Simulation summary

Compound & Theory & Remark & Result \\
\hline
amorphous Ge25Se50Te25 & r²SCAN+rVV10 & a learned potential made the glass & harmonic heat capacity at 500 K 0.273 J/g·K; harmonic heat capacity at 600 K 0.275 J/g·K \\
amorphous antimony-selenium (56 at.% Sb and 44 at.% Se) & r²SCAN+rVV10 & a learned potential made the glass & harmonic heat capacity at 100 K 0.191 J/g·K; harmonic heat capacity at 150 K 0.216 J/g·K; harmonic heat capacity at 200 K 0.227 J/g·K; harmonic heat capacity at 250 K 0.232 J/g·K; harmonic heat capacity at room temperature 0.235 J/g·K; harmonic heat capacity at 400 K 0.238 J/g·K \\